* SrFeCO₂ in P4/mmm, no. 123: PET-OMat-S (machine-learned potential) shear modulus (Hill average) 46.72 GPa, Young's modulus (Hill average) 122.9 GPa, elastic constant C11 175.9 GPa, elastic constant C12 97.36 GPa, elastic constant C13 52.90 GPa, elastic constant C33 239.6 GPa
* Hf₂Ti₂C₃N in R-3m, no. 166: PET-OMAD-S (machine-learned potential) shear modulus (Hill average) 176.1 GPa, Young's modulus (Hill average) 425.4 GPa, elastic constant C11 474.4 GPa, elastic constant C12 124.7 GPa, elastic constant C13 134.4 GPa, elastic constant C33 445.8 GPa
* MoWMn₂Co₄P₄ in Pm, no. 6: SevenNet-l3i5 (machine-learned potential) shear modulus (Hill average) 62.48 GPa, Young's modulus (Hill average) 170.4 GPa, highest zone-centre vibration of the computed cell 410.7 cm⁻¹, energy of mixing from WMnCo2P2 and MoMnCo2P2 in the Pmn21 structure -0.750 meV/atom
* WPN in P3m1: DFT (r2SCAN) shear modulus (Hill average) 155.3 GPa, Young's modulus (Hill average) 388.5 GPa, energy of mixing from WN2 and WP2 in the P-6m2 structure -77.79 meV/atom, Poisson's ratio (Hill average) 0.251, longitudinal speed of sound in a polycrystal 6.733 km/s, transverse speed of sound in a polycrystal 3.885 km/s
* Lu₂VAsO₈ in I-4m2, no. 119: DFT (PBEsol) shear modulus (Hill average) 59.66 GPa, Young's modulus (Hill average) 157.5 GPa, highest zone-centre vibration of the computed cell 901.6 cm⁻¹, energy of mixing from LuAsO4 and LuVO4 in the I41/amd structure 0.273 meV/atom, Poisson's ratio (Hill average) 0.320, longitudinal speed of sound in a polycrystal 5.830 km/s
* NaLiTaNbO6 in R3: MACE-MPA-0 (machine-learned potential) shear modulus (Hill average) 34.23 GPa, Young's modulus (Hill average) 87.48 GPa, elastic constant C11 188.6 GPa, elastic constant C12 81.40 GPa, elastic constant C13 17.35 GPa, elastic constant C33 73.35 GPa
* ZnHgIn4S8 in F-43m: PET-OMAD-S (machine-learned potential) shear modulus (Hill average) 22.31 GPa, Young's modulus (Hill average) 60.55 GPa, highest zone-centre vibration of the computed cell 364.8 cm⁻¹, energy of mixing from ZnIn2S4 and HgIn2S4 in the Fd-3m structure 7.429 meV/atom, Poisson's ratio (Hill average) 0.357, longitudinal speed of sound in a polycrystal 4.362 km/s
* Si₂CSn in I-42d, no. 122: DFT (PBEsol) shear modulus (Hill average) 68.81 GPa, Young's modulus (Hill average) 172.0 GPa, elastic constant C11 194.7 GPa, elastic constant C12 64.01 GPa, elastic constant C13 89.54 GPa, elastic constant C33 155.4 GPa
* InBP₂ in R3m, no. 160: MACE-MPA-0 (machine-learned potential) shear modulus (Hill average) 22.46 GPa, Young's modulus (Hill average) 61.01 GPa, elastic constant C11 84.29 GPa, elastic constant C12 42.13 GPa, elastic constant C13 76.13 GPa, elastic constant C33 180.0 GPa
* LiAg2NbS4 in P-42m: DFT (PBEsol) shear modulus (Hill average) 10.77 GPa, Young's modulus (Hill average) 27.63 GPa, highest zone-centre vibration of the computed cell 442.3 cm⁻¹, Poisson's ratio (Hill average) 0.282, longitudinal speed of sound in a polycrystal 3.179 km/s, transverse speed of sound in a polycrystal 1.751 km/s
* Bi₂Sb₂SeTe₅ in Pm, no. 6: PET-OMat-S+D3(BJ) (machine-learned potential) shear modulus (Hill average) 17.37 GPa, Young's modulus (Hill average) 45.06 GPa, Poisson's ratio (Hill average) 0.297
* cubic antiperovskite Ca₃GeO: DFT (LDA) (remark: doubtful) shear modulus (Hill average) 56.78 GPa, Young's modulus (Hill average) 134.5 GPa, elastic constant C11 147.8 GPa, elastic constant C12 32.74 GPa, elastic constant C44 56.30 GPa, Poisson's ratio (Hill average) 0.185
* Hf₃Ge₃N₈ in Imm2, no. 44: MACE-MPA-0 (machine-learned potential) shear modulus (Hill average) 68.27 GPa, Young's modulus (Hill average) 180.4 GPa, Poisson's ratio (Hill average) 0.321
* TaWC in P3m1, no. 156: PET-MAD-S 1.6 (machine-learned potential) shear modulus (Hill average) 129.0 GPa, Young's modulus (Hill average) 337.2 GPa, elastic constant C11 473.5 GPa, elastic constant C12 185.1 GPa, elastic constant C13 203.8 GPa, elastic constant C33 493.2 GPa
* InAlPAs in Pmm2: DFT (r2SCAN) shear modulus (Hill average) 38.91 GPa, Young's modulus (Hill average) 99.07 GPa, Poisson's ratio (Hill average) 0.273, longitudinal speed of sound in a polycrystal 5.412 km/s, transverse speed of sound in a polycrystal 3.023 km/s, elastic Debye temperature 346.6 K
* In₂Ga₂P₃As in Cmm2, no. 35: GFN1-xTB (tight binding) shear modulus (Hill average) 28.11 GPa, Young's modulus (Hill average) 74.31 GPa, Poisson's ratio (Hill average) 0.322, Vickers hardness (empirical estimate) 4.244 GPa, longitudinal speed of sound in a polycrystal 4.820 km/s, transverse speed of sound in a polycrystal 2.471 km/s
* ZrTiAl₂Sb₂ in F222, no. 22: SevenNet-l3i5 (machine-learned potential) shear modulus (Hill average) 40.52 GPa, Young's modulus (Hill average) 108.9 GPa, Poisson's ratio (Hill average) 0.344
* Ag₂CS₃ in Cmc2₁, no. 36: SevenNet-0 (machine-learned potential) shear modulus (Hill average) 7.27 GPa, Young's modulus (Hill average) 19.73 GPa, highest zone-centre vibration of the computed cell 860.4 cm⁻¹, Poisson's ratio (Hill average) 0.357, longitudinal speed of sound in a polycrystal 2.747 km/s, transverse speed of sound in a polycrystal 1.295 km/s
* TiIrO₄ in Cmmm, no. 65: MACE-MPA-0 (machine-learned potential) shear modulus (Hill average) 71.39 GPa, Young's modulus (Hill average) 192.1 GPa
* ZnInGaTe₄ in I-4, no. 82: PET-OMAD-S (machine-learned potential) shear modulus (Hill average) 19.35 GPa, Young's modulus (Hill average) 49.14 GPa, elastic constant C11 54.37 GPa, elastic constant C12 31.50 GPa, elastic constant C13 25.49 GPa, elastic constant C33 48.15 GPa
* CsRb₃PbCl₆ in R-3c, no. 167: PET-MAD-S 1.6+D3(BJ) (machine-learned potential) shear modulus (Hill average) 7.95 GPa, Young's modulus (Hill average) 20.63 GPa, elastic constant C11 23.84 GPa, elastic constant C12 13.02 GPa, elastic constant C13 11.94 GPa, elastic constant C33 32.79 GPa
* HfWO₅ in Pmm2, no. 25: PET-OMat-S+D3(BJ) (machine-learned potential) shear modulus (Hill average) 47.77 GPa, Young's modulus (Hill average) 131.7 GPa, Poisson's ratio (Hill average) 0.379
* Zn₃Tl₃AlGa₂O₁₂ in Cm, no. 8: MACE-MPA-0+D3(BJ) (machine-learned potential) shear modulus (Hill average) 45.16 GPa, Young's modulus (Hill average) 123.0 GPa, highest zone-centre vibration of the computed cell 594.0 cm⁻¹, energy of mixing from ZnTlGaO4 and ZnTlAlO4 in the R3m structure -2.713 meV/atom
* Mg₆As₂BiSb in Fmm2, no. 42: SevenNet-0 (machine-learned potential) shear modulus (Hill average) 17.21 GPa, Young's modulus (Hill average) 45.08 GPa, highest zone-centre vibration of the computed cell 267.5 cm⁻¹, energy of mixing from Mg3AsSb and Mg3AsBi in the Pmm2 structure 1.610 meV/atom